crystal	symmetry	system	method	remark	result
YAl4BN6	P3m1	at 12 GPa	DFT-r2SCAN	-	CBM effective mass 1.72 m_0
ZrTiBi2Br2	-	sheet	DFT-PBEsol	doubtful	magnetic moment 0.00 μ_B/atom
ordered In0.5Al0.5P0.25Sb0.75	P3m1	-	PET-OMAD-S (machine-learned potential)	-	arithmetic mean of the Voigt and Reuss shear moduli 24.86 GPa; polycrystalline Young's modulus (Hill) 64.13 GPa; c11 84.47 GPa; c12 38.61 GPa; c13 26.56 GPa; c33 105.8 GPa
TiW	Cmmm	+1.2% uniaxial strain along [001]	PET-MAD-S 1.6 (machine-learned potential)	-	strain energy 1.176 meV atom⁻¹; longitudinal stress in uniaxial tension (+) or compression (−) 1.856 GPa